{"formula": "BiY2O2(101) surface", "sg": "I4/mmm", "case": "t_film = 3.7 Å", "xc": "r2SCAN", "surface energy per unit area [J/m2]": 0.9}
{"formula": "Y2OTe2(11-20) surface", "sg": "P-6m2", "case": "t_film = 6.0 Å", "xc": "SevenNet-0 (machine-learned potential)", "surface energy per unit area [J/m2]": 0.5}
{"formula": "rutile GeO2(100) surface", "case": "t_film = 4.5 Å", "xc": "LDA", "surface energy per unit area [J/m2]": 1.3}
{"formula": "ordered In0.5Al0.5P0.5Sb0.5(11-20) surface", "sg": "P3m1", "case": "t_film = 6.4 Å", "xc": "PBEsol", "surface energy per unit area [J/m2]": 0.4}